Calculated properties

Q: What does HISS give for a defect pair of Sr substituting for Hf and a H interstitial (Sr_Hf–H_i) in monoclinic HfO2 in No. 14 (total magnetic moment 1 μB for q = +2 and 0 μB for q = +1, metastable configuration at q = +1) (remark: the host also self-traps holes; such values missed their lab check)?
A: The vertical photoionization energy for hole emission from charge state +2 is 2.38 eV.